OH-terminated amorphous HfO2 (6.7 OH nm⁻²), C atom (in C6H19AlN3; bonded to 3 H and N; one of 6 alike) of reacted Al(NMe2)3 (turned into C6H19AlN3 (with H from the slab, on Hf and O)), coverage = 0.84/nm2
functional: HSE06 ΔSCF on r2SCAN+rVV10 geometries
remark: not checked against measurements; one small patch, and a learned potential made the glass; other products may be lower
Eb(C 1s) − Eb(1s of C bonded to 3 H and N in gaseous Al(NMe2)3): -0.06 eV